formula, space group, case, method, remark, result
monoclinic HfO2, P21/c, "Si on Hf's site next to interstitial H, charge -1, C1 symmetry", PBEsol at r²SCAN's lattice, -, bond length Si-H (at the defect) 1.420 Å
amorphous InGaZnO4 (cooled at 3 K/ps), -, "Ga atom (with a share of the trapped electrons; neighbours O at 1.87, 1.87 and 1.98 Å; nearest metal In at 2.60 Å; 1.51 Å from the defect) at an O vacancy holding one H (charge -1; as H on metal; the missing O was bonded to 2 In and 1 Ga; nearest metals Ga at 1.5 Å, In at 1.8 Å, In at 2.3 Å, Zn at 3.1 Å and Zn at 3.2 Å)", r²SCAN, "a learned potential made the glass; it may ionize in a larger cell; metals trap two of the electrons, and in HSE06 such forms are almost never as stable as charge +1", gain of s electrons in the atom's sphere (relative to the same atom without the defect) 0.09
an O vacancy near the interface of amorphous Al2O3 on amorphous InGa3Zn2O8, -, "5.1 Å into the amorphous Al2O3 from interface 2, total charge 0, reaction: the O vacancy + H2 → 2 H on its cations", r²SCAN, one path at one site in one model; the reactants have a lower arrangement; not checked against measurements, energy of the initial state relative to the neutral site alone and H2 in the gas 0.57 eV
"In-Ga-Zn oxide (amorphous, 5:1:3 metal atomic ratio)", -, "O atom (bonded to 1 In, 1 Ga and 1 Zn at 1.77 to 2.09 Å), pristine, quenched model 2", r²SCAN, such values missed their lab check; a learned potential made the glass, quadrupole coupling C_Q of ¹⁷O 4.65 MHz; field-gradient asymmetry η 0.43
CF3CHO(ads) on Rh(211), -, -, detailed balance with unit sticking on optB88-vdW//rev-vdW-DF2, the same calculation in rev-vdW-DF2 missed its lab check on binding energies, log10 of the desorption rate constant in s⁻¹ (200 °C) 1.0; log10 of the desorption rate constant in s⁻¹ (300 °C) 3.9; log10 of the desorption rate constant in s⁻¹ (400 °C) 5.9
cubic RhAl (rhodium aluminide), Pm-3m, "randomly distributed Rh_Al substitutional defects, c = 6.1/100 per lattice site, or 12% relative to Al sites only, static ions, directional average", LDA + Kubo-Greenwood on PBEsol geometries, not checked against measurements, residual resistivity 172 μΩ cm; residual resistivity per defect concentration 28 μΩ cm per % of sites
cubic boron monoarsenide, F-43m, Mo interstitial, r²SCAN with HSE06 band edges, a lower state may be missing; less sure for a partly filled d or f shell, transition level above valence band (+1/0) 0.57 eV; transition level below conduction band (+1/0) 1.26 eV
polar orthorhombic (Pca21) HfO2 with Bi on 12.5% of the cation sites and compensating vacancies on 3.12% of the O sites, -, "stress-free, one quasi-random Hf28Bi4O62 cell", HSE06 on r²SCAN+rVV10 geometries, not checked against measurements, calculated band gap (counting any defect levels) 3.7 eV
aqueous reaction HF + H8F2O5Si5 (SMILES F[Si]1(F)O[SiH2]O[SiH2]O[SiH2]O[SiH2]O1) → SiF3(OSiH2OSiH2OSiH2OSiH2OH), -, "1 mol dm⁻³ in pure water, undissociated forms, no explicit solvent", ωB97M-V/C-PCM//B3LYP-D4, checked against only a few measurements, Gibbs energy of reaction at 25 °C 9.8 kJ/mol
gaseous SeHBr⁺, -, "doublet, cation of: bromohydridoselenium", ωB97X-D3(BJ), -, Hirshfeld charge on the Se atom 0.56 e; Hirshfeld charge on the H atom 0.13 e; Hirshfeld charge on the Br atom 0.31 e; Hirshfeld spin population on the Se atom 0.69; Hirshfeld spin population on the H atom 0.01; Hirshfeld spin population on the Br atom 0.30
SiC, F-43m, "Bi on Si's site at the intrinsic stacking fault on (111), charge +1", r²SCAN (VASP), not checked against measurements; uncertain by about 0.01 eV from the potential step across the fault, "segregation energy (on the site nearest the fault plane, negative if bound, from the side of the polar fault on which the guest's energy is lower) 0.113 eV; segregation energy (on the lowest site near the fault, negative if bound, from the side of the polar fault on which the guest's energy is lower) 0.060 eV"
HCOOH(a) → HCOO(a) + H(a) on the W(110) facet, -, -, harmonic transition-state theory on rev-vdW-DF2, this method missed its lab check on barriers, "log10 of the forward rate constant in s⁻¹ (200 °C) 7.6; log10 of the forward rate constant in s⁻¹ (300 °C) 8.6; log10 of the forward rate constant in s⁻¹ (400 °C) 9.3; log10 of the backward rate constant in s⁻¹ (300 °C, per site at unit coverages) -1.9; log10 of the reaction probability per collision from the gas (300 °C) 0.0"
an In vacancy with added 3 H near the interface of amorphous Al2O3 on bixbyite In2O3(001), -, 3.7 Å into the bixbyite In2O3 from interface 1, HSE06, one site in one model, net spin moment (charge state 0) 0.00 μB
Al⁺ + SH + 2e⁻ product channel in the electron ionization of gas-phase Al(SH), -, -, CCSD(T)//ωB97X-D3(BJ), not checked against measurements, thermochemical threshold energy at 0 K 9.86 eV
MoOF4 adsorbed on Mo(110), -, -, RPBE//rev-vdW-DF2, the same calculation in rev-vdW-DF2 missed its lab check, "adsorption energy (negative if bound) -2.01 eV; formation energy (against Mo(s), HF(g), H2O(g) and H2(g)) -3.27 eV"
Ge dangling bond back-bonded to two Ge and one O near the Al2O3/Ge(001) interface, -, "0.3 Å into the Ge from interface 2, the lower (001) face of Ge against Al2O3, total charge 0, reaction: Ge• + H2 → Ge-H + H", HISS, "one path at one site in one model; the released atom ends up bonded, not free; an end point may not be fully relaxed; more than one step, with one saddle converged; the path dips below its start; not checked against measurements", forward barrier 1.01 eV
a-Al2O3 with an OH site density of 7.2 sites/nm², -, "trimethylaluminium adsorbed, surface cell area 1.11 nm², p = 10 Pa", transition-state theory on optB88-vdW//r²SCAN+rVV10, not checked against measurements; includes a surface proton's move; one patch of a glass that a learned potential made; the slab has a lower form, "log10 of the equilibrium fractional coverage by the intact molecule, ignoring reactions (250 °C) 0.0"
hexagonal AlN (aluminium nitride), P6_3mc, "PKA on the N sublattice, hexagonal wurtzite lattice, struck atom bound to 4 aluminum atoms, cell of 192 atoms at 0 K, a single 61.6 eV recoil in the [0.19 0.81 -1 0.17] direction, 14° from heading straight for a bonded atom, initial line of flight missing the aluminum atom 1.8 Å ahead by 0.4 Å", r²SCAN molecular dynamics, -, "number of vacant Al sites left 0.00; number of vacant N sites left 1; number of atoms left out of place (interstitial, shifted or on another element's site) 2; number of atoms that took a like atom's site 0.00; final distance of the struck atom from its site 3.8 Å"
C, P63/mmc, "graphitic structure, in tension along [2-1-10], other stresses relaxed", r²SCAN+rVV10, -, true tensile stress (at 25% tensile strain) 120.5 GPa; true tensile stress (at 27.5% tensile strain) 121.1 GPa; true tensile stress (at 30% tensile strain) 121.2 GPa; true tensile stress (at 32.5% tensile strain) 120.7 GPa; true tensile stress (at 35% tensile strain) 119.4 GPa; true tensile stress (at 37.5% tensile strain) 118.1 GPa
gaseous Mo(NH2)2, -, name: diamidomolybdenum, ωB97M-V//ωB97X-D3(BJ), -, Mo 5s share of the extra electron's orbital in the relaxed anion 69 %; Mo 4d share of the extra electron's orbital in the relaxed anion 24 %; share of the extra electron's orbital in the relaxed anion that lies outside the free atoms' occupied shells 5 %; root-mean-square radius of the extra electron's orbital in the relaxed anion 2.6 Å
cubic Ag (elemental silver), Fm-3m, "H bound to a monovacancy, H coordinated by 5 Ag, vacancy formation energy included, H referenced to gas-phase H2", r²SCAN, not checked against measurements, solution energy (without zero-point energy) 1.32 eV; solution energy (with zero-point energy) 1.29 eV
Cu2O(100) with 5.6 bridging OH per nm² (a model of copper's native oxide), -, "WCl5 adsorbed, 1.43 nm² cell, gas at 10 Pa", transition-state theory on r²SCAN+rVV10, "not checked against measurements; a lower, reacted state exists; an electron probably moves on adsorption; includes a rearrangement of the surface", "log10 of the equilibrium fractional coverage by the intact molecule, ignoring reactions (250 °C) 0.0"
gaseous SeMe(NHMe), -, -, PBE0-D3(BJ), -, Se-C distance (centre to ligand) 1.950 Å; Se-N distance (centre to ligand) 1.833 Å; intrinsic atomic orbital charge on the central Se 0.30 e; Bader charge on the central Se 0.46 e
"Si(111), with one F on each top Si atom", -, "etch step (*Si)SiF3 + F(g) → *Si• + SiF4(g) (F• breaking the last Si-Si back bond; once the site has reacted with 2 F2), 1.15 nm² cell", HSE06-D3(BJ)//r²SCAN+rVV10 with a CCSD(T) cluster correction, not checked against measurements; an adsorbed atom starts beneath the surface, reaction energy (from the separated reactants to the separated products) -4.95 eV
the reaction Si2H6* → 2 SiH3* on Ni/Si-terminated NiSi(111), -, -, harmonic transition-state theory on RPBE//rev-vdW-DF2, -, "log10 of the backward rate constant in s⁻¹ (300 °C, per site at unit coverages) -7.1; log10 of the reaction probability per collision from the gas (300 °C) -12.6"
gaseous Mo(O)H2⁻, -, "doublet, anion of: dihydridooxomolybdenum", B2GP-PLYP-D3(BJ)//ωB97X-D3(BJ), a ground state's spin is unsure, electronic energy of the quartet relative to the doublet 0.06 eV
Si dangling bond backed by two O and one Si near the SiO2/Si(110) interface, -, 1.4 Å into the a-SiO2 from interface 1, r²SCAN, one site in one model; the same calculation in HSE06 missed its lab check, effective correlation energy U (charge 0) 0.96 eV
vacant O site near the boundary between a nitrided SiO2 film and the polar faces of the 4H polytype of SiC, -, "nitrided SiO2/4H-SiC(000-1) interface 2 (C face), 1.5 Å into the a-SiO2, site coordinated by 2 Si", HSE06, one site in one model, "net spin moment (charge state 0) 0.00 μB; shortest distance across the vacancy, Si-Si (charge state 0) 2.53 Å"
"(Ca, F)-codoped TiO2 in the α-PbO2 structure (1 Ca_Ti + 2 F_O in 16 f.u.)", -, "stress-free C2 structure, lowest-energy arrangement identified", r²SCAN+rVV10, not checked against measurements; the α-PbO2-type cell's phonons weren't tested, shortest lattice constant 4.565 Å; middle lattice constant 4.943 Å; longest lattice constant 5.525 Å; volume per formula unit 31.16 Å³; largest displacement from an ideal site 0.31 Å
normal spinel magnesium aluminum oxide, -, "B dopant on an O site, μi = μi(pure element) for every species", rev-vdW-DF2 with HSE06 band edges, an unsure finite-size correction; not checked against measurements, formation energy with Fermi level in mid gap 9.95 eV; most stable charge with Fermi level in mid gap 3 e
an interstitial O2 molecule in amorphous In-Ga-Zn oxide (In:Ga:Zn = 4:1:1), -, mean over sites beside voids, HSE06, "a learned potential made the glass; not checked against measurements, and a related check on crystals missed", transition level below conduction band (0/-2) 0.45 eV; transition level below conduction band (0/-1) 0.56 eV; transition level below conduction band (-1/-2) 0.35 eV
gas-phase reaction BiCl2(NEtMe) → BiCl2 + NEtMe, -, -, PBE0-D3(BJ), not checked against measurements, bond dissociation enthalpy at 298 K 178.7 kJ/mol; reaction entropy at 298 K and 1 bar 189 J/(mol K)